| Compound | Space group | Theory | Remark | Result |
|---|---|---|---|---|
| copper manganese iron sulfide Cu2MnFeS4 | P-42_1m, No. 113 | DFT (r2SCAN) | - | calculated density 4.09 g/cc; energy relative to competing phases 18 meV atom⁻¹; cohesive energy of the solid 4.04 eV per atom; electronic density of states at the Fermi level N(EF) 0.29 per eV per atom |
| B2O3 | Cmcm, No. 63 | DFT (r2SCAN) | - | theoretical Eg^dir 6.60 eV |
| ScNp2O6 | Immm | DFT (r2SCAN) | - | highest magnetic moment on any atom 2.38 μB; magnetisation μ0M 0.53 T; min(E_non-FM) − EFM 4 meV per magnetic atom |
| NaSmC2O6 | Pmc2_1, No. 26 | PBE0 | 4f moments left out | net spin moment 0.00 Bohr magnetons per atom |
| YCo5 | P6/mmm | DFT (r2SCAN) | - | FM stabilisation energy with both spin configurations on a common structure 97.7 meV per magnetic atom; change in the magnetic energy difference (antiparallel minus parallel) per 1% volume increase -2.41 meV per magnetic atom; relative volume excess of the ferromagnetic state over the antiparallel spin state -1.57 %; local moment size ratio mFM/m_AFM 1.07 |
| Sc6CoSb2 | P-62m | DFT (PBE) | - | calculated density 4.82 g/cc; energy relative to competing phases 1 meV atom⁻¹; cohesive energy of the solid 4.52 eV per atom; electronic density of states at the Fermi level N(EF) 1.34 per eV per atom |
| PuNpAs3Te | P2_1/m, No. 11 | DFT (r2SCAN) | the magnetic order is undecided | net spin moment 0.81 Bohr magnetons per atom |
| cadmium titanium nitride Cd2Ti4N3 | R-3m, No. 166 | DFT (r2SCAN) | - | enthalpy of formation -1.37 eV per atom |